Ir4AlGa3 in Im-3m / r2SCAN+rVV10 / ΔE_mix vs. Pm-3m IrGa and Pm-3m IrAl 10.19 meV atom⁻¹
K2PtBr4 in P4/mmm, neutral Pt vacancy defect (v_Pt), 28-atom supercell, +2.4% in-plane biaxial strain, (001)-oriented in the ordered crystal's frame / GGA-PBE (remark: doubtful) / net spin magnetization integrated over the cell 2 μB / maximum site-projected spin moment 0.334 μB
ZnHgSTe in Pmm2, Te-site Sb (Sb_Te), 1 out of 8 / GGA-PBEsol / ΔE_sub 1.0 eV
TiPt3Si4 in Pm / GGA-PBEsol / near-Fermi-level density of states (DOS, window half-width ≈ 0.4 eV) 0.497 states/eV per atom
monoclinic Ga2O3(110), 9.0-Å-thick slab / GGA-PBEsol (remark: doubtful: the cells may differ in a second way, such as a distortion that only some of them made, so their differences needn't come from the stated change) / ionisation energy 6.9 eV
CdZnCl4 in C2/m / PET-OMAD-S+D3(BJ) (machine-learned potential) / heat of formation -1.2 eV atom⁻¹
hcp Ru in P63/mmc, neutral C interstitial, 36-atom cell / GGA-PBEsol / greatest distance moved by any host atom 0.100 Å
Mg2SnZnO4 in Cmmm / r²SCAN / avg. distance from Sn to its 6 NNs 2.386 Å
NaHg2, (10-10) slab, ≈14 Å thick, Hg → In substitution at the outermost Hg sites / GGA-PBEsol / workfunction 4.0 eV
GdYSb2 in R-3m / GGA-PBE (remark: without LO-TO splitting) / highest optical phonon frequency at Γ 163 cm⁻¹
PtNiSi2, (010) slab, film thickness ~12 Å, plane indexed on the ordered lattice / r²SCAN / workfunction 4.7 eV
In(0001) in P6_3/mmc, 13.8-Å-thick slab / r2SCAN+rVV10 / workfunction 4.0 eV; vs experiment: In (I4/mmm): work function 4.09 eV (polycrystal, photoelectric effect)
Ga4TeSe3 in P2/m, two-dimensional structure, 1L nanosheet / PBE+rVV10L / calculated direct band gap 1.563 eV
L12 Fe3Ni(111) in Pm-3m, 8.0-Å-thick slab / GGA-PBEsol / total magnetic moment per atom 2.0 Bohr magnetons per atom
ScGa2AlN4 in P3m1, Al-site Sn (Sn_Al), 1 out of 4 / GGA-PBEsol (remark: doubtful) / net spin magnetization integrated over the cell 0.438 μB / maximum site-projected spin moment 0.053 μB
BeZnO2(110) in I-42d, 6.1-Å-thick slab / GGA-PBE / calculated direct band gap 2.923 eV
Sc3AlN in Pm-3m, neutral N vacancy defect (v_N), 40-atom supercell, referenced to the pure elements / GGA-PBE (remark: doubtful: it includes the strain energy of another functional's geometry) / formation energy 5.2 eV
Rb2SnBr4Cl2 in I4/mmm / PW91 (remark: doubtful: it includes the strain energy of another functional's geometry) / ΔE_mix vs. Fm-3m Rb2SnBr6 and Fm-3m Rb2SnCl6 3.789 meV atom⁻¹
Si5C3Ge2 in R3m / revPBE / near-Fermi-level density of states (DOS, window half-width ≈ 0.4 eV) 0.179 states/eV per atom
PdNiBi2 in P-3m1 / PET-OMat-S (machine-learned potential) / cell volume per atom 21 Å3/atom
Cs2AgBi in Cmcm / GGA-PBE (remark: doubtful) / mean high-frequency relative permittivity 7.568 / direction-averaged n(0) 2.751
L12 Mg3Sn(111), 5.1-Å-thick slab / GGA-PBEsol (remark: doubtful: the k-mesh, or the interpolation on it, may be too coarse) / near-Fermi-level density of states (DOS, window half-width ≈ 0.2 eV) 0.628 states/eV per atom
Sc2Ti2O7 in C2/m, Pb substituting for Sc, 25% Pb / GGA-PBEsol (remark: doubtful: the moment doesn't fit the electron count, so bands are partly filled on this k-mesh) / net spin magnetization integrated over the cell 0.656 μB / maximum site-projected spin moment 0.086 μB
InGaAsSb in Pmm2, (010) surface, 11.0 Å film / GGA-PBE / ionisation energy 4.4 eV